Calculated properties

atomic hydrogen adsorbed as a layer on Co/Si-terminated CoSi2(110), slab area 1.21 × 10⁻¹⁴ cm² per cell by harmonic free energies on rev-vdW-DF2 (remark: not checked against measurements; rough, and ignores reactions) => coverage in equilibrium with 10 Pa of H2 at 200 °C 0.0 per nm², coverage in equilibrium with 10 Pa of H2 at 300 °C 0.0 per nm², coverage in equilibrium with 10 Pa of H2 at 400 °C 0.0 per nm²
atomic chlorine adsorbed as a layer on Si/Ti-terminated Ti5Si3(0001), slab area 1.44 × 10⁻¹⁴ cm² per cell by harmonic free energies on optB88-vdW//rev-vdW-DF2 (remark: not checked against measurements; rough, and ignores reactions; a lower bound, as no denser layer was counted) => coverage in equilibrium with 10 Pa of Cl2 at 200 °C 11.1 per nm², coverage in equilibrium with 10 Pa of Cl2 at 300 °C 8.3 per nm², coverage in equilibrium with 10 Pa of Cl2 at 400 °C 8.3 per nm²
Sc/Si-terminated ScSi(010) surface with a layer of adsorbed CO (lattice parameters c < a < b), slab area 1.16 × 10⁻¹⁴ cm² per cell by harmonic free energies on RPBE//rev-vdW-DF2 (remark: not checked against measurements; rough, and ignores reactions) => coverage in equilibrium with 10 Pa of CO at 200 °C 0.0 per nm², coverage in equilibrium with 10 Pa of CO at 300 °C 0.0 per nm², coverage in equilibrium with 10 Pa of CO at 400 °C 0.0 per nm²
Si-terminated Mo5Si3(110) with an adlayer of N atoms, slab area 1.01 × 10⁻¹⁴ cm² per cell by harmonic free energies on rev-vdW-DF2 (remark: not checked against measurements; rough, and ignores reactions) => coverage in equilibrium with 10 Pa of N2 at 300 °C 1.0 per nm², coverage in equilibrium with 10 Pa of N2 at 400 °C 1.0 per nm²
CO adlayer on the Mo/Si-terminated (110) surface of tetragonal MoSi2, slab area 1.25 × 10⁻¹⁴ cm² per cell by harmonic free energies on r²SCAN+rVV10//rev-vdW-DF2 (remark: not checked against measurements; rough, and ignores reactions) => coverage in equilibrium with 10 Pa of CO at 200 °C 5.6 per nm², coverage in equilibrium with 10 Pa of CO at 300 °C 5.6 per nm², coverage in equilibrium with 10 Pa of CO at 400 °C 5.6 per nm²
an adlayer of NH3 on Mo(111), 1.2 nm² cell by harmonic free energies on RPBE//rev-vdW-DF2 (remark: rough, and ignores reactions) => coverage in equilibrium with 10 Pa of NH3 at 200 °C 0.0 per nm², coverage in equilibrium with 10 Pa of NH3 at 300 °C 0.0 per nm², coverage in equilibrium with 10 Pa of NH3 at 400 °C 0.0 per nm²
atomic Zn adlayer on Cu(111), slab area 0.9 × 10⁻¹⁴ cm² per cell by harmonic free energies on r²SCAN+rVV10//rev-vdW-DF2 (remark: not checked against measurements; rough, and ignores reactions; a lower bound, as no denser layer was counted) => equilibrium coverage (200 °C, under 10 Pa of Zn) 17.7 per nm², equilibrium coverage (300 °C, under 10 Pa of Zn) 17.7 per nm², equilibrium coverage (400 °C, under 10 Pa of Zn) 17.7 per nm²
NH3-covered Ni-terminated δ-Ni2Si(100), indexed with b < a < c, slab area 1.05 × 10⁻¹⁴ cm² per cell by harmonic free energies on r²SCAN+rVV10//rev-vdW-DF2 (remark: not checked against measurements; rough, and ignores reactions) => coverage in equilibrium with 10 Pa of NH3 at 200 °C 1.9 per nm², coverage in equilibrium with 10 Pa of NH3 at 300 °C 1.0 per nm², coverage in equilibrium with 10 Pa of NH3 at 400 °C 0.0 per nm²
layer of adsorbed NH3 on Si/Ti-terminated C54-phase TiSi2(131) (lattice parameters a < b < c), slab area 1.11 × 10⁻¹⁴ cm² per cell by harmonic free energies on rev-vdW-DF2 (remark: not checked against measurements; rough, and ignores reactions) => coverage in equilibrium with 10 Pa of NH3 at 200 °C 0.9 per nm², coverage in equilibrium with 10 Pa of NH3 at 300 °C 0.9 per nm², coverage in equilibrium with 10 Pa of NH3 at 400 °C 0.0 per nm²
an adlayer of NH3 on Al-terminated Al3Ta(110), 1.4 nm² cell by harmonic free energies on r²SCAN+rVV10//rev-vdW-DF2 (remark: not checked against measurements; rough, and ignores reactions) => coverage in equilibrium with 10 Pa of NH3 at 200 °C 0.0 per nm², coverage in equilibrium with 10 Pa of NH3 at 300 °C 0.0 per nm², coverage in equilibrium with 10 Pa of NH3 at 400 °C 0.0 per nm²
atomic iodine adsorbed as a layer on Hf/N-terminated HfN(100), slab area 1.03 × 10⁻¹⁴ cm² per cell by harmonic free energies on r²SCAN+rVV10//rev-vdW-DF2 (remark: not checked against measurements; rough, and ignores reactions; a lower bound, as no denser layer was counted) => coverage in equilibrium with 10 Pa of I2 at 200 °C 7.8 per nm², coverage in equilibrium with 10 Pa of I2 at 300 °C 7.8 per nm², coverage in equilibrium with 10 Pa of I2 at 400 °C 7.8 per nm²
an adlayer of NH3 on N/Ti-terminated TiN(100), 1.07 nm² cell by harmonic free energies on RPBE//rev-vdW-DF2 (remark: not checked against measurements; rough, and ignores reactions) => coverage in equilibrium with 10 Pa of NH3 at 200 °C 0.0 per nm², coverage in equilibrium with 10 Pa of NH3 at 300 °C 0.0 per nm², coverage in equilibrium with 10 Pa of NH3 at 400 °C 0.0 per nm²
CO* adlayer on Ni–Si-terminated NiSi(010) (cell axes b < a < c), slab area 1.16 × 10⁻¹⁴ cm² per cell by harmonic free energies on RPBE//rev-vdW-DF2 (remark: not checked against measurements; rough, and ignores reactions) => coverage in equilibrium with 10 Pa of CO at 200 °C 0.0 per nm², coverage in equilibrium with 10 Pa of CO at 300 °C 0.0 per nm², coverage in equilibrium with 10 Pa of CO at 400 °C 0.0 per nm²